Computed values

crystal  symmetry  system  theory  remark  result
MgO  Fm-3m  Ga on Mg's site next to interstitial H, charge -2, C3v symmetry, local vibrational mode: the 2nd highest of 2, 2-fold degenerate  r2SCAN  -  fractional contribution of the defect's hydrogen atom to the kinetic energy of the mode 0.97
gaseous Sb(OEt)3  -  name: triethoxoantimony  G0W0@ωB97X-D3(BJ)//ωB97X-D3(BJ)  -  binding energy of occupied level 1, counted from the highest, with levels of like energy grouped 9.7 eV
amorphous mixed oxide of indium, gallium and zinc in the atomic proportions 3:2:1  -  In atom (bonded to 6 O; 3.45 Å from the defect) at an O vacancy holding two H (charge 0; as two H on metals; the missing O was bonded to 1 In and 2 Ga; nearest metals Ga at 2.1 Å, In at 2.1 Å, Ga at 2.4 Å, Ga at 3.2 Å and In at 3.7 Å)  LAK on r2SCAN geometries  such values missed their lab check, which had only other elements; a learned potential made the glass  C_Q (e²qQ/h) of ¹¹⁵In 297 MHz
fluorinated wurtzite ZnO (10-10) surface carrying 11.9 F atoms per nm²  -  etch step *ZnF + *O + HF(g) + HF(g) → *ZnF-F + *O-H + HF(g), where F is shared with Zn and Zn (HF splitting its H-F bond over ZnF and O, with a second HF as the proton's relay), at a site with one Zn that starts bonded to O at 1.88, O at 1.93, O at 1.99 and F at 2.05 Å, 1.34 nm² cell  HSE06-D3(BJ)//r2SCAN+rVV10  not checked against measurements; a barrierless path may exist; a higher saddle may lie on the way; the saddle covers only a later part of the step; the saddle may be that of another motion; the surface is metastable, as it has a lower form  E_a from the start of the path 0.04 eV; E_TS (relative to separated reactants) -1.45 eV; overall energy barrier (largest increase from any state to a subsequent one, including desorption) 0.65 eV
SiO2/4H-SiC(1-100)  -  C atom (bonded to 4 Si at 1.87 to 1.89 Å; 3.2 Å from the defect's centre; 3.7 Å into the 4H-SiC from the interface) at a C vacancy (charge 0; 5.6 Å into the 4H-SiC from the interface) in a stack  PBEsol ΔSCF on HSE06 geometries  atoms' shifts narrowly missed their lab check; one small model of the interface  C 1s chemical shift relative to the same atom in the absence of the defect -0.19 eV; initial-state component of the C 1s CLS vs. the same atom in the defect-free cell -0.13 eV; ΔE_B^final(C 1s), screening term only, vs. the same atom without the defect -0.06 eV
O migration toward the surface in the N-terminated ε-phase TaN(10-11) slab  -  1.2 O atoms/nm², from its most stable site up to 2.15 Å deep to that on the surface  BEEF-vdW + harmonic transition-state theory on rescaled rev-vdW-DF2 geometries and vibrations  not checked against measurements; metastable, as a structure with a displaced host atom lies lower  log₁₀ k (T = 200 °C, k in s⁻¹) 12.5; log₁₀ k (T = 300 °C, k in s⁻¹) 12.6; log₁₀ k (T = 400 °C, k in s⁻¹) 12.7
2H-MoS2  -  (F_{S}–O_{S}) defect complex, 2H polytype, at the measured lattice, charge -1, Cs symmetry, local vibrational mode: the highest of 4  RPBE  -  wave number within the harmonic approximation 509 cm⁻¹
the aqueous cleavage of the Si-O bond of SiF3-OZr(OH)3 (a cluster model of a silicate of Zr) by OH⁻  -  3 further explicit waters, etchant at 1 mol/L, an alternative to the lowest path found, associative path  ωB97M-V/SMD//B3LYP-D4  this method missed its lab check; the metal has fewer neighbors than in many solids, so may react far more easily than its film; the metal may hold too few waters; forms with a further bridge, which can be much lower, were left out  Gibbs free energy of activation ΔG‡ at 25 °C for the greatest climb from the reactants or any previously reached minimum 64.3 kJ/mol
a-GeS2  -  one Xe atom, at one cell's lowest site, centred 3.34 Å from the nearest atom of the undisturbed glass, closest contact Xe to S 3.51 Å  r2SCAN on r2SCAN+rVV10 geometries  not checked against measurements; a learned potential made the glass  solution energy E_sol (gas-phase reference, negative = bound) 0.19 eV
adsorbed W monomer on a pseudomorphic Cu double layer on Ir(111)  -  -  r2SCAN+rVV10  functionals disagree on its spin; the added element's arrangement is assumed  closest Cu separation at the diffusion saddle point (lowest-barrier hop) 2.43 Å; height above the topmost atom of the clean surface at the saddle point of the lowest-barrier hop 1.65 Å; q_Bader(TS), lowest-barrier hop 0.26 e; magnitude of the adatom's Hirshfeld magnetic moment (spin only) at the easiest hop's transition state 3.39 Bohr magnetons
decomposition of surface-bound MoO2F2 to surface-bound MoOF2 and O on Mo(110) with 23.2 coadsorbed B atoms per nm²  -  1.12 nm² cell  rev-vdW-DF2  this method missed its lab check on clean surfaces' barriers  activation barrier relative to the adsorbed reactant 0.75 eV
orthorhombic ZrSi2  Cmcm, No. 63  freestanding 0.93-nm-diameter nanowire oriented along the [100] direction, 15 atoms per repeat, as Zr5Si10  PBEsol on rescaled r2SCAN geometries  not checked against measurements; partly reconstructed from the ideal cut  energy per atom relative to the bulk crystal at 0 K 0.872 eV atom⁻¹; effective surface energy γ_eff at 0 K (excess energy per nominal area) 1.98 J m-2
MgZn3Se4  P-43m  interstitial H, an ordered alloy  DD-RSH-CAM  -  H–Se nearest-neighbour bond length for charge +1 1.48 Å; H–Zn nearest-neighbour bond length for charge -1 1.72 Å
hydroxylated α-cristobalite SiO2(101) (single silanols, 4.9 OH/nm²)  -  C atom (in C8H19HfN2O2; bonded to 3 H and C; C-C 1.49 Å) of the adsorbed product of the step O-Hf(NEtMe)3* + AcOH → O-Hf(NEtMe)2(OAc)* + HNEtMe (earlier: Hf(NEtMe)4 binds at O-H and loses NEtMe as HNEtMe), coverage 0.61 per nm²  HSE06 ΔSCF on r2SCAN+rVV10 geometries  its lab check passed, but had no case like this; the product may have lower forms  BE(C 1s) relative to E_vac of the surface prior to adsorption (single-line experimental calibration) 291.18 eV
AlCl3(ads) → AlCl2(ads) + Cl(ads) on Al-terminated Al3Ta(110), CH3-precovered at 8.6 nm⁻²  -  1.4 nm² cell  rev-vdW-DF2  this method missed its lab check on clean surfaces' barriers; the layer has a lower arrangement that the search missed; no saddle was found on the path; it binds differently on the clean surface  shift in the gas-referenced energy maximum of the proposed path relative to the clean surface 2.70 eV
bare Ag(111)  -  ordered monolayer of the phosphonic acid C8H19O3P (R-PO(OH)2 → RPO3* + H2, R = octyl), 3.97 molecules per nm², 2 per cell  BEEF-vdW on rev-vdW-DF2 geometries  not checked against measurements  energy change per molecule on reaction of the gas with the uncoated surface (negative if energy is released) 0.14 eV; work function Φ of the uncoated substrate 4.67 eV